DFT results

r²SCAN+rVV10 predicts that Cu₂CdHfTe₄ (P4̄2m, no. 111) has an enthalpy of formation of -0.5 eV/atom.